DFT results

At the DFT-r2SCAN level, Rh$_2$Ru$_2$Li (R-3m) shows a magnetization M of 0.00 μ_B/atom.
According to r2SCAN+rVV10, ZrSb (P213) has a magnetization M of 0.00 μ_B/atom.
According to r2SCAN+rVV10, beta-tellurium monoiodide has a magnetization M of 0.00 μ_B/atom.
At the DFT-r2SCAN level, Ga$_3$BaGe (I4mm) shows a magnetization M of 0.00 μ_B/atom.
At the r2SCAN+rVV10 level, LaLuBiO2 (Imma) shows a magnetization M of 0.00 μ_B/atom.
According to r2SCAN+U, 3R-silver cobalt oxide has a magnetization M of 0.00 μ_B/atom.
According to DFT-PBEsol, InTa$_5$Ti$_2$ (P4/mmm) has a magnetization M of 0.00 μ_B/atom.
According to r2SCAN+rVV10, Ir$_3$CaB$_4$ (P6$_3$/m) has a magnetization M of 0.00 μ_B/atom.
According to DFT-r2SCAN, thallium tetracyanoborate (I4$_1$/a) has a magnetization M of 0.00 μ_B/atom.
According to optB86b-vdW, AcBiTe (I4/mmm) has a magnetization M of 0.00 μ_B/atom.
According to DFT-r2SCAN, K2Pb2O3 (R-3m) has a magnetization M of 0.00 μ_B/atom.
At the DFT-r2SCAN level, SnRh$_3$ (I4/mmm) shows a magnetization M of 0.22 μ_B/atom.
At the DFT-r2SCAN level, RhRuZr$_2$ (Fm-3m) shows a magnetization M of 0.00 μ_B/atom.
According to DFT-PBE, BeLaSi (P-6m2) has a magnetization M of 0.16 μ_B/atom.
According to r2SCAN+rVV10, Sr2Pd2In (C2/c) has a magnetization M of 0.00 μ_B/atom.
According to DFT-r2SCAN, ZnMn$_2$H (I-4m2) has a magnetization M of 1.76 μ_B/atom.
According to r2SCAN+rVV10, Be$_2$NaF$_5$ (C2) has a magnetization M of 0.00 μ_B/atom.
According to DFT-PBEsol, Mo5NiGe2 (I4/mcm) has a magnetization M of 0.00 μ_B/atom.
According to DFT-r2SCAN, Th$_2$SiAs$_3$ (P-4m2) has a magnetization M of 0.00 μ_B/atom.
According to DFT-r2SCAN, W$_3$NaO$_9$ (P-3m1) has a magnetization M of 0.00 μ_B/atom.
At the DFT-r2SCAN level, Li3Cu2P2 (P63mc) shows a magnetization M of 0.00 μ_B/atom.
According to optB86b-vdW, As$_2$PTe$_3$I$_3$ (P31m) has a magnetization M of 0.00 μ_B/atom.
According to r2SCAN+rVV10, Cs2ZrO3 (Cmcm) has a magnetization M of 0.00 μ_B/atom.
At the DFT-r2SCAN level, SrHF$_3$ (P4/nmm) shows a magnetization M of 0.00 μ_B/atom.
According to r2SCAN+rVV10, NaLuF4 (Cmc21) has a magnetization M of 0.00 μ_B/atom.
According to DFT-r2SCAN, CsIr2In9 (P6/mmm) has a magnetization M of 0.00 μ_B/atom.
According to r2SCAN+rVV10, RbKZnPb (P21/m) has a magnetization M of 0.00 μ_B/atom.
According to DFT-r2SCAN, La6ScTl (Fm-3m) has a magnetization M of 0.00 μ_B/atom.
At the DFT-r2SCAN level, Pd$_3$Lu$_2$Sr (P4/mmm) shows a magnetization M of 0.00 μ_B/atom.
According to DFT-r2SCAN, NiY$_2$O$_2$ (I4/mmm) (remark: the magnetic order is undecided) has a magnetization M of 0.00 μ_B/atom.
At the DFT-r2SCAN level, sodium chlorate (R3m) shows a magnetization M of 0.00 μ_B/atom.
At the PBE0 level, sodium tungstate (C2/c) shows a magnetization M of 0.00 μ_B/atom.